| crystal | space group | system | theory | remark | result |
|---|---|---|---|---|---|
| Pd4 cluster adsorbed on clean RuAl(110) | - | lowest total energy among the structures sampled, no cluster-surface reaction | RPBE | the same calculation in r2SCAN+rVV10 missed its lab check; this method wrongly makes the bulk metal magnetic | energy per atom relative to the bulk metal -0.22 eV |
| amorphous SiO2 with 4.1 F per nm² | - | N atom (bonded to 2 C and Hf, and to Si of the surface) of intact adsorbed HfCp(NMe2)3, coverage 0.69 per nm² | PBEsol ΔSCF on r2SCAN+rVV10 geometries | its lab check passed, but had no case like this; one small patch, and a learned potential made the glass; the surface is metastable, as it has a lower form | core-level N 1s binding energy (from the vacuum level of the adsorbate-free surface, calibrated to one measured line) 405.09 eV |
| gaseous GeH2Cl2 | - | name: dichlorogermane | G0W0@ωB97X-D3(BJ)//ωB97X-D3(BJ) | - | binding energy of occupied level 1 (counted from the highest, with levels of like energy grouped) 11.8 eV; binding energy of occupied level 2 (counted from the highest, with levels of like energy grouped) 12.2 eV; binding energy of occupied level 3 (counted from the highest, with levels of like energy grouped) 14.0 eV; binding energy of occupied level 4 (counted from the highest, with levels of like energy grouped) 14.0 eV; binding energy of occupied level 5 (counted from the highest, with levels of like energy grouped) 14.4 eV; binding energy of occupied level 6 (counted from the highest, with levels of like energy grouped) 19.0 eV |
| Ir(cod)(a) + O(a) → Ir(cyclo[CH2CH2CHCHCH2CHCHCH])(a) + OH(a) on the Ir(100) facet | - | cod: 1,5-cyclooctadiene | rev-vdW-DF2 | this method puts whole depositions too far uphill | reaction energy (each species adsorbed separately) -0.10 eV |
| RhAl | Pm-3m | vacancy-mediated chromium diffusion, Rh-site species + V_Rh pair, chemical-potential range cut off by elemental precipitation or spontaneous vacancies, stability against other compounds not imposed | optB86b-vdW on r2SCAN geometries | the same calculation in r2SCAN missed its lab check; an upper bound; diffusion in real samples may be far faster | activation energy of diffusion with equilibrium vacancies (Rh-rich) 5.03 eV; activation energy of diffusion with equilibrium vacancies (Al-rich) 3.30 eV |
| zinc-blende GaSb | F-43m | hydrogen interstitial, N_defect = 1e20 cm^-3, charge state -1, free-carrier scattering omitted | PBEsol (partly with r2SCAN force constants) + T-matrix and Boltzmann transport | the same calculation in r2SCAN missed its lab check on dopants that give free carriers; the defect's scattering is probably a little low; from a small supercell, whose images affect the defect strongly; the host's gap nearly or wholly closes in this functional | mean phonon-defect scattering rate (0.5 THz) 0.13 ns⁻¹; mean phonon-defect scattering rate (1 THz) 5.5 ns⁻¹; mean phonon-defect scattering rate (1.5 THz) 55 ns⁻¹; mean phonon-defect scattering rate (2 THz) 46 ns⁻¹; mean phonon-defect scattering rate (3 THz) 25 ns⁻¹ |
| an O vacancy near the interface of SiO2 on Si0.75Ge0.25(110) strained to Si | - | 2.4 Å into the amorphous SiO2 from interface 1, at a site bonded to 2 Si, Fermi level at the VBM of Si0.75Ge0.25, against O2 molecules | HISS | one site in one model; not checked against measurements | formation energy (charge +1) 8.36 eV; formation energy (charge 0) 5.95 eV |
| CoAl | Pm-3m | [100] tensile deformation with full transverse and shear relaxation | DFT (r2SCAN) | run without spin, though a magnetic state lies lower at the highest stress; past the first instability in r2SCAN | transverse strain (perpendicular to the load and to [010], at 42.5% tensile strain) -9.8 %; transverse strain (perpendicular to the load and to [010], at 45% tensile strain) -10.1 %; transverse strain (perpendicular to the load and to [010], at 47.5% tensile strain) -10.3 %; transverse strain (perpendicular to the load and to [010], at 50% tensile strain) -10.5 %; transverse strain (perpendicular to the load and to [010], at 52.5% tensile strain) -10.7 %; transverse strain (perpendicular to the load and to [010], at 55% tensile strain) -10.8 % |
| wurtzite-structure BeO with 25% of its cation sites occupied by Zn | - | zero stress, single Be36Zn12O48 SQS, monodomain state | DFT (LDA) | not checked against measurements | elastic constant C11 361 GPa; elastic constant C12 139 GPa; elastic constant C13 117 GPa; elastic constant C33 392 GPa; elastic constant C44 100 GPa |
| polar orthorhombic (Pca21) ZrO2 with Sn on 6.25% of the cation sites | - | (111) film at -2% biaxial strain, one quasi-random Zr30Sn2O64 cell | DFT (r2SCAN) | not checked against measurements | computed band gap (counting any defect levels) 4.25 eV |
| Ni36Al24N40 in the amorphous state | - | melt-quenched, collinear ferromagnetic initialisation | DFT-PBEsol | some light atoms bonded to each other; its elements have begun to separate, so it may depend on the cell's size; not fully relaxed; a learned potential made the glass | typical distance from Al to the nearest Al 2.73 Å; typical distance from Al to the nearest Ni 2.57 Å; typical distance from Al to the nearest N 1.86 Å; typical distance from Ni to the nearest Ni 2.39 Å; typical distance from Ni to the nearest N 1.84 Å; typical distance from N to the nearest N 2.75 Å |
| (0001) surface of GaN, three quarters of its topmost gallium atoms capped by NH2 and the remainder by NH3, following adsorption of 7.6 HF per square nanometer | - | lateral cell area of 1.05 nm² | r2SCAN+rVV10 | the polar slab has an unscreened field | mean Bader charge (added H bonded to 1 N) 0.42 e; mean H-N bond length (added H bonded to 1 N) 1.033 Å |
| gaseous InCl2(Me-amd) | - | name: dichloro(N,N'-dimethylacetamidinato)indium | binary-encounter-Bethe (BEB) theory on Hartree-Fock orbitals with an ωB97M-V threshold | this method missed its lab check | peak total electron-impact ionization cross section 22.9 Å² |
| a single Ir adatom at a B step (with a triangular microfacet) of Al(111) | - | - | DFT-PBEsol | the adatom is metastable, as it's lower once it enters or rearranges the surface | energy at the step's foot relative to the terrace -1.565 eV |
| one Ga atom adsorbed on bare β-Mo2N-type tetragonal W2N(001) | - | - | rev-vdW-DF2 | the same calculation in r2SCAN+rVV10 missed its lab check on metal adatoms; the surface is metastable, as it has a lower form | adsorption energy from the free atom (negative if bound) -3.689 eV |
| [In(C6H18N4)(H2O)2]³⁺(aq) | - | distorted octahedral, singlet, ligand bound by 4 amine N; ligand, in any protonation state: triethylenetetramine | ωB97M-V/SMD//B3LYP-D4 with no outer waters | - | lowest Wiberg bond order from In to the ligand's amine N 0.35; highest Wiberg bond order from In to the ligand's amine N 0.40; Wiberg bond order from In to water 0.28 |
| zinc-blende SiGe | F-43m | Ag on Si's site, an ordered alloy, net spin 1 μB at charge 0 and 2 μB at charge -1 | hybrid DFT (HSE06) | the spin is unsure; other motions may carry the capture; such barriers missed their lab check, and real ones can be far lower | Marcus capture barrier (hole capture at charge -1) 0.46 eV |
| zinc-blende ZnS | F-43m | Ag on Zn's site next to interstitial H, in its lowest form at each charge | hybrid DFT (HSE06) | not checked against measurements | transition level above valence band (+1/0) 0.07 eV; pressure coefficient of the transition level's height above the valence band (+1/0) -11 meV/GPa; pressure coefficient of the transition level's depth below the conduction band (+1/0) 74 meV/GPa |
| interstitial O near the interface of amorphous Al2O3 on amorphous SiO2 | - | 3.4 Å into the amorphous Al2O3 from interface 1, bonded to 1 O + 1 Si at charge +1, bonded to 2 Si at charge -2 | TASK | one site in one model; the defect moves or rebonds away from this site; its depth differs with its charge; the same calculation in HSE06 missed its lab check | effective correlation energy U (charge 0) 1.64 eV |
| CH3O adsorbed on Al/Cu-terminated θ-CuAl2 (101) slab | - | - | rev-vdW-DF2 | - | shortest bond from adsorbate O to surface Al 1.86 Å; C-H bond length within the adsorbate 1.10 Å; C-O bond length within the adsorbate 1.45 Å |
| a 4-atom Pt cluster on β-Si3N4(10-10) with 4.5 NH2 and 4.5 NH per nm² | - | lowest form found, unreacted with the surface | r2SCAN+rVV10 | this method missed its lab check; an atom lies within the surface; may include a change of the surface itself; rests on an intact structure that is metastable against reacting with the surface; the flat form isn't level | energy to detach one atom as an isolated adatom 1.94 eV |
| bare TiN(100) | - | N atom (bonded to 2 C and Hf) of intact adsorbed Hf(NEtMe)4, coverage 0.56 per nm² | r2SCAN ΔSCF on r2SCAN+rVV10 geometries | its lab check passed, but had no case like this | initial-state part of the N 1s shift (relative to the substrate's own line) -0.06 eV |
| amorphous Ga-Zn-O with Ga:Zn = 1:1 | - | Zn atom (bonded to 4 O at 1.90 to 2.18 Å), pristine structure from quench run 4 | HSE06 on r2SCAN geometries | such values missed their lab check; a learned potential made the glass | quadrupole coupling C_Q of ⁶⁷Zn -35.2 MHz |
| vapor-phase ligand metathesis of WHF5 with AlH3 giving WH2F4 and AlH2F | - | - | transition-state theory with Eckart tunneling on ωB97M-V//ωB97X-D3(BJ) | not checked against measurements; in ωB97M-V at 300 °C it's limited by collisions, so only an upper bound; one step's saddle wasn't found in DFT; overstated, as the saddle lies below the reactants; the pair may be trapped as a complex | log10 of the rate constant in cm³ molecule⁻¹ s⁻¹ (100 °C, high-pressure limit) -9.4; log10 of the rate constant in cm³ molecule⁻¹ s⁻¹ (200 °C, high-pressure limit) -9.3; log10 of the rate constant in cm³ molecule⁻¹ s⁻¹ (300 °C, high-pressure limit) -9.3; log10 of the rate constant in cm³ molecule⁻¹ s⁻¹ (400 °C, high-pressure limit) -9.2 |